compound; space group; system; theory; remark; result
bond scission step SiH₃N(CH₃)₂* → SiH₂N(CH₃)₂* + H* on the Ni/Si-terminated (111) facet of NiSi at an initial coverage of 6.9 Cl* per nm²; -; lateral cell area: 1.16 nm²; rev-vdW-DF2; "the surface itself rearranges; the layer rearranges into a higher form than its reference, and a lower one may exist"; "dTS(Si-H), breaking bond 2.20 Å; ν_imag of the transition state (magnitude, slab frozen) 115 cm-1; q_Bader(ads) at the TS -0.09 e; ZPE correction to Ea,fwd -0.04 eV"
Si0.5Ge0.5(100), with OH on each dimer's Si and H on its Ge, on alternate sides of the row; -; "surface Si atom (bonded to 3 Ge, and to O of the adsorbate; 2.7 Å below the adsorbate-free surface's top heavy atom) beside reacted N2O (split into N2 (with no bond to the surface) and O (on Si)), coverage 0.82 per nm²"; r2SCAN+rVV10; "one random arrangement of the alloy; other products may be lower"; "distance from Si to its nearest bonded Ge neighbour 2.37 Å; max. Si-Ge bond distance 2.40 Å; length of the Si-O bond to the adsorbed species 1.65 Å"
ScAl; Pm3̄m; free-standing (111) slab, 1.85 nm thick,, 19-atomic-layer slab, Al termination on both surfaces, 300 K, current ∥ [12̄1]; PBEsol on rescaled r2SCAN geometries; not checked against measurements; "ballistic conductance per unit width at E − EF = -0.2 eV 6.32 G₀/nm; ballistic conductance per unit width at E − EF = -0.1 eV 6.35 G₀/nm; ballistic conductance per unit width at E − EF = +0.1 eV 4.70 G₀/nm; ballistic conductance per unit width at E − EF = +0.2 eV 5.82 G₀/nm"
Au segregated at the Σ3 (111)[11̄0] symmetric tilt grain boundary in fcc Cu; -; one segregated atom for every 0.66 nm² of boundary; r2SCAN; only its sign was checked against measurements; "free-surface minus interface segregation energy per solute atom (Rice-Wang, negative = embrittling), with the most stable site on either fracture surface -0.63 eV; ΔW_sep (solute at its lowest-energy fracture-surface site) -0.15 J/m²"